According to r²SCAN, an O atom (neighbours Ga at 1.84 Å (which has 4 O), In at 2.06 Å (5 O), In at 2.15 Å (4 O); 3.1 Å from the defect) at an O vacancy (charge +1; the missing O was bonded to 2 In and 1 Ga; nearest metals In at 2.0 Å, In at 2.2 Å, Ga at 2.8 Å, Zn at 3.8 Å and Zn at 4.0 Å) in a-InGaZnO4 (low density, 5.53 g/cc) (remark: a learned potential made the glass; this form is never the stable one in HSE06) has a s-orbital spin population in the atom's PAW sphere of 0.008 electrons and a p-electron spin moment of the atom within its PAW sphere of 0.067 electrons.